compound & symmetry & method & result \\
\hline
CaSi(PO4)2 & P-3 & r2SCAN meta-GGA & energy spacing of the two uppermost valence bands 0.00 eV \\
PdZnIn4 & P4/mmm & r2SCAN meta-GGA & minimum Pd–In interatomic distance 2.77 angstrom; minimum Zn–In interatomic distance 2.81 angstrom \\
NiNbO4 & P2/c & r2SCAN+U & C11 272 GPa; C12 150 GPa; C13 147 GPa; C22 295 GPa; C23 89.8 GPa; C33 295 GPa \\
SrCa5Mg2 & Immm & r2SCAN meta-GGA & elastic shear modulus 9.1 GPa; modulus of elasticity in tension 23.5 GPa; negative ratio of transverse to axial strain 0.29; calculated density 1.75 g cm⁻³; K 18.3 GPa; universal anisotropy 0.32 \\
RbAcSiTe4 & P21/m & r2SCAN+rVV10 & EFG tensor eigenvalue V_zz for Rb 1.99 ×10²¹ V/m²; η_Q(Rb) 0.64; absolute value of the nuclear quadrupole coupling constant of rubidium 6.42 MHz; maximum rubidium nuclear quadrupole resonance (NQR) frequency 3.42 MHz; EFG tensor eigenvalue V_zz for Ac -16.7 ×10²¹ V/m²; η_Q(Ac) 0.67 \\
Sr2Zn4SnSi3 & P-4m2 & r2SCAN meta-GGA & imaginary part of the interband dielectric function at 3 eV 24; imaginary part of the interband dielectric function at 5 eV 6.3 \\
K2ThBr2Cl4 & I4/mmm & r2SCAN+rVV10 & absolute value of the nuclear quadrupole coupling constant of thorium 1213 MHz; maximum thorium nuclear quadrupole resonance (NQR) frequency 364 MHz; EFG tensor eigenvalue V_zz for Br 0.00 ×10²¹ V/m²; EFG tensor eigenvalue V_zz for Cl 0.69 ×10²¹ V/m²; η_Q(Cl) 0.53; absolute value of the nuclear quadrupole coupling constant of chlorine 1.36 MHz \\
Ti2V4In3C3 & C2/c & r2SCAN meta-GGA & plasma energy ħω_p 2.07 eV; RMS Fermi velocity 1.96 ×10⁵ m/s; ρ_0 × λ 26.6 ×10⁻¹⁶ Ω m²; min. plasma freq. 1.90 eV; maximum Drude plasma frequency 2.17 eV; resistivity scaling figure of merit ρλ for the best axis 24.4 ×10⁻¹⁶ Ω m² \\
La2PdAgAs2O2 & P-4m2 & r2SCAN meta-GGA & ρλ along the worst axis 168 ×10⁻¹⁶ Ω m² \\
KRhHCl6 & P1 & HSE06 hybrid DFT & max. abs. magnetic moment per Rh atom (within atomic spheres) 0.57 Bohr magnetons \\
Y3P2Se & Immm & r2SCAN meta-GGA & bare Drude plasma energy 4.33 eV; minimum unscreened plasma energy over polarizations 4.20 eV; energy of the lowest-lying plasmon 1.44 eV; width Δ(ħω) of the transparency band above the plasmon 0.46 eV; solar absorptance α_s (opaque) 59 %; visible light transmission (VLT) through a 10 nm film 62 % \\
CrMn2CuN & P-4m2 & r2SCAN meta-GGA & compression modulus 130 GPa \\